[r²SCAN+U] Nb4VO12 in No. 1: compression modulus = 90 GPa